formula; space group; system; functional; remark; result
Ni₂CrHg₅O₈; P4/mmm, #123; -; SevenNet-0 (machine-learned potential); without LO-TO splitting; top optical phonon 533 cm⁻¹
Hf₂B₃C; Imm2, #44; -3% uniaxial deformation along [010]; r2SCAN; -; volume 9 Å³ per atom
C₁₀H₁₄O₄Pt; P1̄, #2; -; rVV10; doubtful; hole mass (harmonic mean over directions) 2.429 m_e
Cr2Ru3Al; P4/mmm; -; PBEsol; -; net moment 0.5 μB per atom
ordered Sn₀.₂Ge₀.₈Se; C2/m, #12; +0.5% uniaxial deformation along [100]; r2SCAN; -; "lattice constant a 13.46 Å; lattice constant b 4.021 Å; lattice constant c 9.895 Å; density 5.737 g/cm³; mean distance to the nearest neighbour 2.762 Å; shortest distance from Se to its first shell of neighbours 2.709 Å"
C₅H₄N₂O₃S₂; P1̄, #2; -; HSE06+D3; -; mean electron mass 2.49 electron masses
Ru₅FeSi₄; P4/mmm, #123; -; PBEsol; not the ground state; elastic Debye temperature 502.1 K
LuYN₂; P3̄m1, #164; ε_biax = +2.4% in the (0001) plane; HSE06; -; volume 15 Å³ per atom
Y₃Ge₇; Cmmm, #65; ε_biax = +1.2% in the (001) plane; r2SCAN; -; volume 21 Å³ per atom
Al₄Ni₂AgIr; R3̄m, #166; -; PET-OMat-S (machine-learned potential); -; bulk modulus 154 GPa
C₁₆H₁₀ZnN₄O₂; P1̄, #2; +2.4% strain along the [100] axis, no transverse cell relaxation; GAM; -; calculated band gap 2.6 eV
Ru3CoCu6Al2; Cm; +3% uniaxial strain along [010]; PBEsol; -; "longest distance from Cu to its first shell of neighbours 3.024 Å; mean transverse strain -1.227 %"
Fe₃As₂O₈; P1̄, #2; -; r2SCAN; -; volume 13 Å³ per atom
Ca₄PBiS; I4mm, #107; at 1 gigapascals; HSE06; -; calculated smallest direct gap 1.448 eV
TaTiVGe₃; Imm2, #44; -; WC; doubtful: it includes the strain energy of another functional's geometry; energy of formation -0.1 eV per atom
SnBa₆O₈; Fm3̄m, #225; -; HSE06; -; energy of formation -2.5 eV per atom
In₃Se₄; R3̄m, #166; -1.2% uniaxial deformation along [11̄00]; rVV10; -; volume 26 Å³ per atom
CoV; Pm3̄m, #221; +1.5% uniaxial deformation along [111]; r2SCAN; -; "density of states within about 0.2 eV of the Fermi level 0.517 states/eV per atom; mean Fermi velocity 3.069 10⁵ m/s; spin polarisation near the Fermi level 68.99 %; largest spin moment on one atom 1.556 μB; orbital moment of the most magnetic element 0.041 μB; energy relative to the unstrained cell 2.428 meV/atom"
CdHg2ZnTe4; R3m; -; PBEsol; -; energy of formation -0.2 eV per atom
Ni₅Pt₆Pd; Immm, #71; -; N12; -; "density of states within about 0.4 eV of the Fermi level 1.500 states/eV per atom; spin polarisation near the Fermi level -32.12 %; largest spin moment on one atom 0.681 μB"
GaIn₅As₃Sb₃; Pmm2, #25; ε_biax = +0.75% in the (100) plane; PBEsol; -; "energy relative to the unstrained cell 1.006 meV/atom; mean in-plane stress, positive in tension 0.723 GPa"
BiBa₂KO₅; Immm, #71; ε_biax = -1% in the (010) plane; LAK; -; "energy relative to the unstrained cell 2.512 meV/atom; mean in-plane stress, positive in tension -1.700 GPa"
VHf₃S₂Se₆; P3m1, #156; -; rev-vdW-DF2; -; "density of states within about 0.4 eV of the Fermi level 0.318 states/eV per atom; spin polarisation near the Fermi level 60.27 %; largest spin moment on one atom 1.258 μB"
W₅V₃; Im3̄m, #229; +2.4% strain along the [111] axis, no transverse cell relaxation; MACE-MPA-0 (machine-learned potential); -; "energy relative to the unstrained cell 10.62 meV/atom; uniaxial stress, positive in tension 9.049 GPa"
Sc₂Sr₂O₅; P4/mmm, #123; -; HSE06; doubtful; hole mass (harmonic mean over directions) 1.125 m_e
VNbZnO₆; Cm, #8; -; HSE06; -; calculated band gap 4.0 eV
Ag₆AsPSe₈; Pm, #6; -; PBEsol; doubtful: the gap is so narrow that the bands may be crossed or inverted; calculated band gap 0.0 eV
CuPt-ordered InAs₀.₅Sb₀.₅; -; at 6 gigapascals; rMS-RPBEl; -; volume 29 Å³ per atom
Sn₄CoAuPd₂; P3̄m1, #164; -; PBEsol; -; density of states within about 0.2 eV of the Fermi level 0.579 states/eV per atom
TiSiO₄; Cmmm, #65; -; MACE-MPA-0 (machine-learned potential); -; "shear modulus (Hill average) 153.7 GPa; Young's modulus (Hill average) 382.3 GPa; Poisson's ratio (Hill average) 0.244; longitudinal speed of sound in a polycrystal 10.41 km/s; transverse speed of sound in a polycrystal 6.061 km/s; elastic Debye temperature 953.4 K"
NiPt₄RuGe₄; Amm2, #38; -; AM05; -; calculated band gap 0.0 eV
Ca3Y; Cmmm; -; PET-OMAD-S (machine-learned potential); -; energy of formation 0.1 eV per atom